First-principles data

formula & symmetry & case & theory & result \\
\hline
Al$_{4}$Ni$_{2}$IrRu & Pmm2 & +2.25% equibiaxial strain in (001) & r²SCAN & longest Ir bond length in the first coordination shell 3.049 angstrom; relative change in the (001) interplanar spacing -1.706 % \\
Cu$_{3}$IrTa$_{4}$ & Pmmm & +1.5% [010] uniaxial strain & r²SCAN & longest Ir bond length in the first coordination shell 2.804 angstrom; mean transverse strain ε$_{trans}$ -0.625 % \\
Ga$_{4}$PtIrSr$_{2}$ & Amm2 & - & r²SCAN & longest Ir bond length in the first coordination shell 2.557 angstrom \\
Ni$_{5}$Co$_{6}$Ir & Cmmm & +4.5% [001] uniaxial strain & r²SCAN & longest Ir bond length in the first coordination shell 2.635 angstrom; mean transverse strain ε$_{trans}$ -1.320 % \\